1. In2Al2N3P [Pm], P_i^{×}, 32 atoms/cell: hybrid DFT (HSE06) calculated gap between filled and empty levels 0.000 eV
2. CdS [P42/mnm], (110) face, 17.5 Å thick film: N12-SX calculated band gap 0.17 eV; vs lab value: bulk CdS (hexagonal): band gap = 2.5 eV (direct, bulk)
3. Rh5Ni [P4/mmm], (110) face, 7.5 Å thick film: HSE12 calculated band gap 0.00 eV
4. ordered Hf0.5Ti0.5F3 [Fm-3m], O_F, with 16.7% oxygen: hybrid DFT (HSE06) net spin moment of the cell 1 μB, largest spin moment on one atom 0.736 μB
5. ordered Ga0.2Al0.8P0.8As0.2 [Cm], (010) face, 5.8 Å thick film: HSEsol calculated smallest direct gap 1.240 eV
6. BeMg2SeS2 [Cm]: hybrid DFT (HSE06) hole mass (harmonic mean over directions) 0.642 m_e
7. Ba5RhAu2 [Pbam], (100) face, 9.0 Å thick film: r2SCAN+SOC (remark: doubtful: it includes the strain energy of another functional's geometry) surface energy 0.28 J/m²
8. ordered LaCuGe0.5Sn0.5 [P-6m2]: hybrid DFT (HSE06) (remark: doubtful) density of states within about 0.2 eV of the Fermi level 0.230 states/eV per atom